{"compound": "Fe4Co3Pt", "space_group": "P4/mmm", "system": "on the lattice of Fe4Co3Ni", "method": "PBEsol", "mean nearest-neighbor separation [Å]": 2.406, "mean bond length between the Pt site and its 8 nearest neighbours [Å]": 2.576}